DFT results

Formula  Symmetry  Theory  Remark  Result
NbAu2Zn3  P4/mmm, tetragonal  MACE-MPA-0 (machine-learned potential)  -  stiffness matrix element C44 52.02 GPa; Poisson's ratio (Hill) 0.370; polycrystalline P-wave velocity 3.878 km s⁻¹; transverse elastic wave velocity in the polycrystal 1.764 km s⁻¹; Debye temperature from elastic wave velocities 234.6 K
Ba3LaAg4  P4/mmm  MACE-MPA-0 (machine-learned potential)  -  stiffness matrix element C44 11.79 GPa; Poisson's ratio (Hill) 0.276; polycrystalline P-wave velocity 2.635 km s⁻¹; transverse elastic wave velocity in the polycrystal 1.466 km s⁻¹; Debye temperature from elastic wave velocities 151.0 K
HfTiPdCu  P4mm, tetragonal  PET-OMat-S (machine-learned potential)  -  stiffness matrix element C44 81.24 GPa; Poisson's ratio (Hill) 0.301; polycrystalline P-wave velocity 4.615 km s⁻¹; transverse elastic wave velocity in the polycrystal 2.463 km s⁻¹; Debye temperature from elastic wave velocities 322.9 K
LaTa2Fe3  P4/mmm, tetragonal  PET-OMat-S (machine-learned potential)  -  stiffness matrix element C44 14.11 GPa; Poisson's ratio (Hill) 0.374; polycrystalline P-wave velocity 4.189 km s⁻¹; transverse elastic wave velocity in the polycrystal 1.879 km s⁻¹; Debye temperature from elastic wave velocities 249.3 K
Zr2Sn  I4/mcm, tetragonal  PET-OMat-S (machine-learned potential)  -  stiffness matrix element C44 82.12 GPa; Poisson's ratio (Hill) 0.239; polycrystalline P-wave velocity 5.225 km s⁻¹; transverse elastic wave velocity in the polycrystal 3.060 km s⁻¹; Debye temperature from elastic wave velocities 354.9 K
ordered Hg0.5Zn0.5S0.75Te0.25  P3m1, trigonal  DFT-PBEsol  -  stiffness matrix element C44 13.59 GPa; Poisson's ratio (Hill) 0.368; polycrystalline P-wave velocity 3.517 km s⁻¹; transverse elastic wave velocity in the polycrystal 1.607 km s⁻¹; Debye temperature from elastic wave velocities 186.6 K
MgBePb2P4  I-4, tetragonal  DFT-PBEsol  -  stiffness matrix element C44 39.85 GPa; ω_max(Γ) of the simulation cell 558.5 cm^-1; Poisson's ratio (Hill) 0.289; polycrystalline P-wave velocity 4.441 km s⁻¹; transverse elastic wave velocity in the polycrystal 2.420 km s⁻¹; Debye temperature from elastic wave velocities 281.8 K
InGaSTe  P-3m1  rVV10  -  stiffness matrix element C44 10.07 GPa; Poisson's ratio (Hill) 0.295
Cd3SSeTe  P63mc  PET-OMAD-S (machine-learned potential)  -  stiffness matrix element C44 8.44 GPa; Poisson's ratio (Hill) 0.381; polycrystalline P-wave velocity 3.444 km s⁻¹; transverse elastic wave velocity in the polycrystal 1.512 km s⁻¹; Debye temperature from elastic wave velocities 165.7 K
CdZn2S2Te  P3m1, trigonal  Stillinger-Weber (force field)  -  stiffness matrix element C44 31.27 GPa; Poisson's ratio (Hill) 0.301; polycrystalline P-wave velocity 5.208 km s⁻¹; transverse elastic wave velocity in the polycrystal 2.776 km s⁻¹; Debye temperature from elastic wave velocities 318.2 K
Ni8Au  I4/mmm, tetragonal  EAM (force field)  -  stiffness matrix element C44 102.0 GPa; Poisson's ratio (Hill) 0.317
Nb2MnSi2  P4/mbm, tetragonal  MACE-MPA-0 (machine-learned potential)  not the ground state  stiffness matrix element C44 156.3 GPa; Poisson's ratio (Hill) 0.240; polycrystalline P-wave velocity 6.163 km s⁻¹; transverse elastic wave velocity in the polycrystal 3.603 km s⁻¹; Debye temperature from elastic wave velocities 485.4 K
SrCuCrAs2  I-4m2, tetragonal  MACE-MPA-0 (machine-learned potential)  -  stiffness matrix element C44 20.92 GPa; Poisson's ratio (Hill) 0.307; polycrystalline P-wave velocity 3.817 km s⁻¹; transverse elastic wave velocity in the polycrystal 2.015 km s⁻¹; Debye temperature from elastic wave velocities 244.3 K
Co2Ni7  P-31m  MACE-MPA-0 (machine-learned potential)  -  stiffness matrix element C44 90.48 GPa; Poisson's ratio (Hill) 0.294; polycrystalline P-wave velocity 6.277 km s⁻¹; transverse elastic wave velocity in the polycrystal 3.393 km s⁻¹; Debye temperature from elastic wave velocities 507.7 K
Cr2GaN  R3m, rhombohedral  PET-OMat-S (machine-learned potential)  -  stiffness matrix element C44 96.22 GPa; Poisson's ratio (Hill) 0.277; polycrystalline P-wave velocity 6.085 km s⁻¹; transverse elastic wave velocity in the polycrystal 3.382 km s⁻¹; Debye temperature from elastic wave velocities 500.6 K
V4Co4Ni  I4/mmm, tetragonal  PET-OMat-S (machine-learned potential)  -  stiffness matrix element C44 120.3 GPa; ω_max(Γ) of the simulation cell 318.0 cm^-1; enthalpy of mixing ΔH_mix from the I4/mmm end members V4Co5 and V4Ni5 6.006 meV atom⁻¹; Poisson's ratio (Hill) 0.341; polycrystalline P-wave velocity 6.261 km s⁻¹; transverse elastic wave velocity in the polycrystal 3.075 km s⁻¹